formula  symmetry  system  theory  remark  result
FeIrCo4  Pmmm  (110) surface plane, 4.1 Å thick layer  HSE06  not the ground state; doubtful: it includes the strain energy of another functional's geometry  surface energy 2.1 J/m²
Y8CSe3S4  R-3m  v(Se)^0 center, 32 atoms per supercell, pure elements as reference  MS-B86bl  doubtful: it includes the strain energy of another functional's geometry  formation energy 3.6 eV
Sr3Pd2Ge4  C2/m  (001) surface plane, 17.5 Å thick layer  HSE06  -  work function 3.4 eV
Ca3Au2AgIn3  P-62m  (10-10) surface plane, 6.8 Å thick layer  PBEsol  -  calculated band gap 0.0 eV
Sr2Zn4In3Ge  C222  Hg(Zn) center (site 2 of 3), 1/12 substitution  PBEsol  -  density of states within about 0.4 eV of the Fermi level 0.357 states/eV per atom
TiNbSi4  C2/m  -  BEEF-vdW  -  density of states within about 0.4 eV of the Fermi level 0.421 states/eV per atom
K2Mo3As3  P-6m2  Ta(Mo) center (site 2 of 2), 1/12 substitution  HSE06  doubtful: the cell isn't fully relaxed  substitution energy -0.3 eV
V8Ga2PbSi  I4/mmm  -  PET-OMAD-S (machine-learned potential)  -  bulk modulus 160 GPa
tantalum(III) nitride  I4_1md  (110) surface plane, 9.2 Å thick layer  HISS+SOC  -  calculated smallest direct gap 0.956 eV
Sr2NF  Fd-3m  (001) surface, 5.3 Å film  vdW-DF2  -  ionization potential 2.8 eV
Ca2BiF  P4/nmm  (100) surface plane, 11.6 Å thick layer  SCAN+rVV10  -  calculated smallest direct gap 0.869 eV
Li5NBr2  Immm  Te(Br) center, 1/8 substitution  r2SCAN  -  net spin moment of the cell 1 μB; largest spin moment on one atom 0.246 μB
NbW2Mo  F-43m  Ti(W) center (next to 4 Mo and 4 W), 1/16 substitution  r2SCAN+SOC  -  density of states within about 0.4 eV of the Fermi level 0.503 states/eV per atom
manganese aluminum  Pm-3m  Zr(Mn) center, 1/16 substitution  r2SCAN  -  lattice constant a 3.065 Å; mean distance from the doped site to its 8 nearest neighbours 2.761 Å; change in volume per atom 3.435 %
chalcopyrite-type CuPN2  -  Al(Cu) center, 1/8 substitution  HSE06  -  calculated widest gap near the Fermi level 2.054 eV; calculated gap between filled and empty levels 0.000 eV
VW3  Fm-3m  neutral W-on-V antisite, 32-atom cell, W-rich  r2SCAN  -  formation energy -0.1 eV
Ti2CoAl  R3m  -  r2SCAN  doubtful  formation energy -0.1 eV per atom
TaRu3Ge2  -  (101) slab, thickness: approx. 11 Å, indexing: ordered cell, substitution: Pd for outermost Ru  PBEsol  -  density of states within about 0.2 eV of the Fermi level 0.555 states/eV per atom
CuSnBiTe3  P21/m  (010) surface, 4.2 Å film  sX-LDA  doubtful: this k-mesh is coarse for a metal  electron affinity 4.0 eV
Ag2Te3  Immm  (010) surface plane, 13.0 Å thick layer  r2SCAN  -  surface energy 0.4 J/m²
Fe6CoGe  P4/mmm  Ga(Co) center, 1/4 substitution  r2SCAN  -  lattice constant a 4.036 Å; lattice constant c 5.856 Å; mean distance from the doped site to its 8 nearest neighbours 2.519 Å; change in volume per atom 0.496 %
CaPdGe  P2_1/c  -  LDA  doubtful: it includes the strain energy of another functional's geometry  formation energy -0.8 eV per atom
La2PtPd  -  (11-20) slab, ~8 Å thick ({110} of the parent cubic lattice)  rev-vdW-DF2  -  work function 3.5 eV
V3Co7  C2/m  Ta(V) center (next to 12 Co), 1/9 substitution  LDA  -  density of states within about 0.4 eV of the Fermi level 1.012 states/eV per atom